First-principles data

Formula & Space group & System & Functional & Remark & Result \\
\hline
the gas-phase dissociative ionization e⁻ + MoCpBr2 → MoBr2⁺ + Cp + 2 e⁻ & - & - & PBE0-D3(BJ)//ωB97X-D3(BJ) & not checked against measurements & thermochemical threshold at 0 K 12.22 eV \\
OH-terminated amorphous HfO$_2$ (6.7 OH nm⁻²) & - & reaction O-H* + HfCp(NMe2)3 → O-Hf(C5H5)(NMe2)2* + HNMe2 (HfCp(NMe2)3 = (cyclopentadienyl)tris(dimethylamido)hafnium) at a full inhibitor layer of butylphosphonic acid (bound by BuPO3H2 + OH* → PC4H10O3* + H2O; 3.3 per nm²), supercell area 1.19 nm², p$_{gas}$ = 10 Pa & transition-state theory on rev-vdW-DF2//r2SCAN+rVV10 & not checked against measurements; from a constrained structure, not a true saddle; one patch of a glass that a learned potential made; with estimated vibrations & decadic logarithm of the rate coefficient in s⁻¹ for reaction out of the adsorbed state at 250 °C -39.7 \\
beta-Si$_3$N$_4$ & P6$_3$/m & complex formed by antisite silicon on the nitrogen sublattice and a vacancy on the nitrogen sublattice, charge -1, spin 1/2, on the N site with 3 Si at a mean 1.74 Å and the N site with 3 Si at a mean 1.74 Å, about C1 symmetry, nucleus: Si with 3 N at 1.75 to 1.77 Å, with the most spin & DD-PBE0 on HSE06 geometries & this charge is never the stable one; the isotropic part lacks core polarization & isotropic part of the ²⁹Si hyperfine tensor -735 MHz; A$_{dip}$(²⁹Si) (A∥ = A$_{iso}$ + 2A_dip) -40.8 MHz \\
H$_2$O/Al$_3$Sc(111) with mixed Al/Sc termination & - & - & detailed balance with unit sticking on rev-vdW-DF2 & this method missed its lab check on binding energies & log10 of the desorption rate constant in s⁻¹ at 200 °C 7.3; log10 of the desorption rate constant in s⁻¹ at 300 °C 8.5; log10 of the desorption rate constant in s⁻¹ at 400 °C 9.3 \\
gaseous 2-dimethylaminoethanol (Hdmae) & - & C atom (bonded to 2 H, O and C), single molecule in vacuum & r2SCAN+rVV10 & - & smallest bonded C–H distance 1.09 Å; length of the longest carbon–hydrogen bond 1.10 Å; C–O bond length 1.41 Å; bonded C–C distance 1.52 Å \\
SH on Se's site in free-standing monolayer 2H-WSe2 & - & - & dielectric-dependent range-separated hybrid r2SCAN & such values missed their lab check & E(0/+) - E$_{VBM}$ 1.52 eV; E$_{CBM}$ - E(0/+) 1.05 eV; vacuum-aligned ε(+1/0) -4.24 eV; E(−/0) - E$_{VBM}$ 2.46 eV; E$_{CBM}$ - E(−/0) 0.12 eV; vacuum-aligned ε(0/-1) -3.31 eV \\
bare Pt(111) & - & one impact of a neutral 14.3 eV Xe atom, incident at 45° from the normal, on a line that passes 1.09 Å from Pt at the top and 1.00 Å from Pt at the top, slab at 0 K, depths below the host's highest atom, negative above it & r2SCAN molecular dynamics & one trajectory, not a mean & projectile depth in the 87.7 fs snapshot -1.76 Å; projectile depth in the 96.1 fs snapshot -1.76 Å; projectile depth in the 137.8 fs snapshot -2.26 Å; projectile depth in the 177.6 fs snapshot -2.92 Å; projectile depth in the 236.9 fs snapshot -3.94 Å; projectile depth in the 276.5 fs snapshot -4.62 Å \\
a-In–Ga–Zn–O with cation ratio In:Ga:Zn = 1:1:2 & - & Zn atom (bonded to 4 O at 1.95 to 1.99 Å), quenched sample no. 2, free of defects & DFT-r2SCAN & such values missed their lab check; a learned potential made the glass & ⁶⁷Zn quadrupole coupling C_Q (eQV_zz/h) -13.3 MHz; asymmetry parameter of the nuclear quadrupole interaction 0.34 \\